Computed values

When matlockite-type SrFI is calculated with r2SCAN, the static dielectric constant ε_0 is 6.9. We ran r2SCAN on AgF2H (P63/mmc) and found that its static dielectric constant ε_0 is 10.8. When tetragonal K2Li2SeTe (#99) (+2.4% uniaxial strain along [110]) is calculated with r2SCAN, the static dielectric constant ε_0 is 8.6. When orthorhombic Al3GaP3As (#25) is calculated with r2SCAN+D3(BJ)-ATM, the static dielectric constant ε_0 is 10.1. We ran PBEsol on monoclinic Sr2Ca4TeSe5 (#5) and found that its static dielectric constant ε_0 is 12.5. We ran PBEsol on tetragonal GaAl2PAs2 (#119) and found that its static dielectric constant ε_0 is 12.3. We ran PBEsol on rhombohedral BaMg2As2O8 (#148) (at 6 GPa) and found that its static dielectric constant ε_0 is 8.9. We ran r2SCAN on Be3HgTe4 (P-43m) (+3% biaxial strain in the (110) plane) (remark: doubtful) and found that its static dielectric constant ε_0 is 11.5. When trigonal CsLaSe2O8 (#164) is calculated with PBEsol, the static dielectric constant ε_0 is 8.3. We ran PBEsol on Li2AgSbS4 (I-42m) (on the lattice of Li2AgAsS4) and found that its static dielectric constant ε_0 is 9.1. When rhombohedral BeCd2ZnS4 (#160) (-1.2% uniaxial strain along [11-20]) is calculated with r2SCAN, the static dielectric constant ε_0 is 9.4. When monoclinic Ba2BiSbO6 (#12) (+2% uniaxial strain along [100]) is calculated with r2SCAN, the static dielectric constant ε_0 is 33.0.